Calculated properties

formula, symmetry, system, theory, remark, result
RuAl2, I4/mmm, +1.5% biaxial strain in the (100) plane, SCAN, -, "energy relative to the unstrained cell 6.314 meV/atom; mean in-plane stress, positive in tension 5.151 GPa"
BaSrAl4Ge4, #65, shear strain of +1.5% between the [100] and [001] directions, PET-OMat-S (machine-learned potential), doubtful: it relaxed to a cell whose proportions differ from the given one's by over 8%, energy relative to the unstrained cell 0.371 meV/atom; shear stress 0.354 GPa